Within r2SCAN meta-GGA, La11Ru3C18 (No. 148) is found to have an average partial charge on lanthanum by Bader partitioning of 1.65 e, an average partial charge on ruthenium by Bader partitioning of -0.17 e and an average partial charge on carbon by Bader partitioning of -0.98 e.
Within r2SCAN+rVV10, K3Np3SnS8 (No. 166) is found to have an average partial charge on potassium by Bader partitioning of 0.82 e, an average partial charge on neptunium by Bader partitioning of 1.92 e, an average partial charge on tin by Bader partitioning of 1.46 e and an average partial charge on sulfur by Bader partitioning of -1.21 e.
Y3AgAl8 (No. 160) was studied in r2SCAN meta-GGA, where its average partial charge on yttrium by Bader partitioning equals 1.42 e, its average partial charge on silver by Bader partitioning equals -0.46 e and its average partial charge on aluminum by Bader partitioning equals -0.48 e.
Within r2SCAN meta-GGA, Ho5Pd2In4 (No. 55) is found to have an average partial charge on holmium by Bader partitioning of 1.42 e, an average partial charge on palladium by Bader partitioning of -1.55 e and an average partial charge on indium by Bader partitioning of -1.01 e.
GdAg3Te3 (R-3) was studied in r2SCAN+rVV10, where its average partial charge on silver by Bader partitioning equals 0.14 e, its average partial charge on gadolinium by Bader partitioning equals 1.72 e and its average partial charge on tellurium by Bader partitioning equals -0.72 e.
Within r2SCAN meta-GGA, ScSbO3 (No. 15) is found to have an average partial charge on scandium by Bader partitioning of 2.13 e, an average partial charge on antimony by Bader partitioning of 1.91 e and an average partial charge on oxygen by Bader partitioning of -1.35 e.
FrGdSe4 (No. 125) was studied in r2SCAN+rVV10, where its average partial charge on francium by Bader partitioning equals 0.80 e, its average partial charge on gadolinium by Bader partitioning equals 1.83 e and its average partial charge on selenium by Bader partitioning equals -0.66 e.
TiTeO3F2 (No. 11) was studied in r2SCAN+rVV10, where its average partial charge on titanium by Bader partitioning equals 2.45 e, its average partial charge on tellurium by Bader partitioning equals 2.54 e, its average partial charge on oxygen by Bader partitioning equals -1.19 e and its average partial charge on fluorine by Bader partitioning equals -0.72 e.
Within r2SCAN+U, Zn2NiSbO6 (No. 11) is found to have an average partial charge on zinc by Bader partitioning of 1.37 e, an average partial charge on nickel by Bader partitioning of 1.49 e, an average partial charge on antimony by Bader partitioning of 3.04 e and an average partial charge on oxygen by Bader partitioning of -1.21 e.
IrCu2Zn5 (I4/mmm) was studied in r2SCAN meta-GGA, where its average partial charge on iridium by Bader partitioning equals -1.05 e, its average partial charge on copper by Bader partitioning equals -0.17 e and its average partial charge on zinc by Bader partitioning equals 0.28 e.
Sr3Sn4 (No. 71) was studied in r2SCAN meta-GGA, where its average partial charge on strontium by Bader partitioning equals 1.36 e and its average partial charge on tin by Bader partitioning equals -1.02 e.
Within r2SCAN+rVV10, indium(I) selenide (No. 58) is found to have an average partial charge on indium by Bader partitioning of 0.46 e and an average partial charge on selenium by Bader partitioning of -0.92 e.
Within r2SCAN+U, Li2MgFeF6 (No. 1) is found to have an average partial charge on lithium by Bader partitioning of 0.92 e, an average partial charge on magnesium by Bader partitioning of 1.79 e, an average partial charge on iron by Bader partitioning of 1.60 e and an average partial charge on fluorine by Bader partitioning of -0.87 e.
Within r2SCAN meta-GGA, FeMoN2 (P63/mmc) is found to have an average partial charge on iron by Bader partitioning of 1.26 e, an average partial charge on molybdenum by Bader partitioning of 1.66 e and an average partial charge on nitrogen by Bader partitioning of -1.46 e.
Fe4Rh3Pd (P4/mmm) was studied in r2SCAN meta-GGA, where its average partial charge on iron by Bader partitioning equals 0.67 e, its average partial charge on rhodium by Bader partitioning equals -0.67 e and its average partial charge on palladium by Bader partitioning equals -0.65 e.
TlBiCdTe3 (No. 11) was studied in r2SCAN+rVV10, where its average partial charge on thallium by Bader partitioning equals 0.49 e, its average partial charge on bismuth by Bader partitioning equals 0.81 e, its average partial charge on cadmium by Bader partitioning equals 0.53 e and its average partial charge on tellurium by Bader partitioning equals -0.61 e.
β-Ni3Sb (Fm-3m) was studied in r2SCAN meta-GGA, where its average partial charge on nickel by Bader partitioning equals -0.09 e and its average partial charge on antimony by Bader partitioning equals 0.27 e.
Within r2SCAN meta-GGA, Y2NiPd (No. 11) is found to have an average partial charge on yttrium by Bader partitioning of 1.56 e, an average partial charge on nickel by Bader partitioning of -1.53 e and an average partial charge on palladium by Bader partitioning of -1.60 e.
C18H21N (No. 2) was studied in r2SCAN+rVV10, where its average partial charge on carbon by Bader partitioning equals 0.05 e, its average partial charge on hydrogen by Bader partitioning equals 0.02 e and its average partial charge on nitrogen by Bader partitioning equals -1.31 e.
MoOSeCl7 (No. 2) was studied in r2SCAN+U+rVV10, where its average partial charge on molybdenum by Bader partitioning equals 2.24 e, its average partial charge on oxygen by Bader partitioning equals -0.70 e, its average partial charge on selenium by Bader partitioning equals 1.33 e and its average partial charge on chlorine by Bader partitioning equals -0.41 e.
Within r2SCAN+rVV10, C13H19NO5 (No. 4) is found to have an average partial charge on carbon by Bader partitioning of 0.44 e, an average partial charge on hydrogen by Bader partitioning of 0.08 e, an average partial charge on oxygen by Bader partitioning of -1.20 e and an average partial charge on nitrogen by Bader partitioning of -1.26 e.
Ca5Pd2Sn (No. 140) was studied in r2SCAN meta-GGA, where its average partial charge on calcium by Bader partitioning equals 1.28 e, its average partial charge on palladium by Bader partitioning equals -1.90 e and its average partial charge on tin by Bader partitioning equals -2.60 e.
Within r2SCAN meta-GGA, YMnAu4 (No. 123) is found to have an average partial charge on yttrium by Bader partitioning of 1.79 e, an average partial charge on manganese by Bader partitioning of 1.05 e and an average partial charge on gold by Bader partitioning of -0.71 e.
Ba2SnF8 (No. 12) was studied in r2SCAN meta-GGA, where its average partial charge on barium by Bader partitioning equals 1.75 e, its average partial charge on tin by Bader partitioning equals 2.85 e and its average partial charge on fluorine by Bader partitioning equals -0.79 e.
Within r2SCAN meta-GGA, CaV2Ir2 (No. 139) is found to have an average partial charge on calcium by Bader partitioning of 1.41 e, an average partial charge on vanadium by Bader partitioning of 1.10 e and an average partial charge on iridium by Bader partitioning of -1.80 e.
SrCu4Zn8 (No. 139) was studied in r2SCAN meta-GGA, where its average partial charge on strontium by Bader partitioning equals 1.32 e, its average partial charge on copper by Bader partitioning equals -0.29 e and its average partial charge on zinc by Bader partitioning equals -0.02 e.
Co5Ir (No. 12) was studied in r2SCAN meta-GGA, where its average partial charge on cobalt by Bader partitioning equals 0.17 e and its average partial charge on iridium by Bader partitioning equals -0.85 e.
Within r2SCAN meta-GGA, RuMo2Se4 (P1) is found to have an average partial charge on ruthenium by Bader partitioning of 0.26 e, an average partial charge on molybdenum by Bader partitioning of 0.97 e and an average partial charge on selenium by Bader partitioning of -0.55 e.
Within r2SCAN meta-GGA, LaAu5S4 (P-1) is found to have an average partial charge on lanthanum by Bader partitioning of 1.98 e, an average partial charge on gold by Bader partitioning of 0.13 e and an average partial charge on sulfur by Bader partitioning of -0.66 e.
Ba2IBrF2 (No. 99) was studied in r2SCAN+rVV10, where its average partial charge on barium by Bader partitioning equals 1.63 e, its average partial charge on iodine by Bader partitioning equals -0.74 e, its average partial charge on bromine by Bader partitioning equals -0.79 e and its average partial charge on fluorine by Bader partitioning equals -0.86 e.
Cs2ThBr4Cl2 (C2/m) was studied in r2SCAN+rVV10, where its average partial charge on cesium by Bader partitioning equals 0.87 e, its average partial charge on thorium by Bader partitioning equals 2.50 e, its average partial charge on bromine by Bader partitioning equals -0.70 e and its average partial charge on chlorine by Bader partitioning equals -0.73 e.
Within r2SCAN meta-GGA, AgIn2GaSn (No. 129) is found to have an average partial charge on silver by Bader partitioning of -0.26 e, an average partial charge on indium by Bader partitioning of 0.18 e, an average partial charge on gallium by Bader partitioning of -0.02 e and an average partial charge on tin by Bader partitioning of -0.08 e.